Simulation summary

We ran PBE on a (010) film of WZrSi2 (about 10 Å thick (on the ordered crystal's own axes), with Ta for the outermost Zr) and found that its WF is 4.1 eV.